Simulation summary

NiZrB<sub>4</sub> (space group Cmmm, orthorhombic) was studied in PBEsol, where its elastic Debye temperature equals 836.9 K. Cu<sub>4</sub>Y<sub>3</sub>Si<sub>2</sub> (space group C2/m, monoclinic) was studied in PBEsol, where its elastic Debye temperature equals 365.9 K. Within PET-OMat-S (machine-learned potential), WMoZrO<sub>8</sub> (space group Cm, monoclinic) is found to have an elastic Debye temperature of 277.3 K. Within PET-OMat-S (machine-learned potential), Ga<sub>3</sub>SiCN<sub>3</sub> (space group Pm, monoclinic) is found to have an elastic Debye temperature of 715.5 K. Within PBEsol, AuPt<sub>4</sub> (space group C2/m, monoclinic) is found to have an elastic Debye temperature of 224.4 K. V<sub>2</sub>CS (space group R-3m, rhombohedral) was studied in r²SCAN, where its elastic Debye temperature equals 678.4 K. Mo<sub>6</sub>W<sub>5</sub>Ta (space group Immm, orthorhombic) was studied in PBEsol, where its elastic Debye temperature equals 405.9 K. Within PBEsol, Sn<sub>2</sub>AuPd<sub>8</sub> (space group C2/m, monoclinic) is found to have an elastic Debye temperature of 258.5 K. Within MACE-MPA-0+D3(BJ) (machine-learned potential), ZnMgSr<sub>4</sub>As<sub>4</sub> (space group Cm, monoclinic) is found to have an elastic Debye temperature of 257.3 K. Within PET-MAD-S 1.6 (machine-learned potential), Y8Au4MgInGa2 (space group P2/m) is found to have an elastic Debye temperature of 195.8 K. LuNaPo<sub>2</sub> (space group R-3m, rhombohedral) was studied in PBEsol, where its elastic Debye temperature equals 157.1 K. Within r²SCAN, In<sub>3</sub>Pt<sub>5</sub> (space group Pbam, orthorhombic) is found to have an elastic Debye temperature of 215.8 K. Within PET-OMAD-S (machine-learned potential), SnSc<sub>8</sub>Ge<sub>3</sub>Se<sub>4</sub> (space group R-3m, rhombohedral) is found to have an elastic Debye temperature of 348.3 K. Within SevenNet-l3i5 (machine-learned potential), Hf<sub>4</sub>Lu<sub>2</sub>C<sub>3</sub>N<sub>3</sub> (space group P2/m, monoclinic) is found to have an elastic Debye temperature of 475.0 K. Al<sub>2</sub>B<sub>3</sub>P<sub>4</sub>As (space group R3m, rhombohedral) was studied in PBEsol, where its elastic Debye temperature equals 649.6 K. Within PBEsol, Ag<sub>3</sub>CaSr (space group Cmcm, orthorhombic) is found to have an elastic Debye temperature of 196.1 K.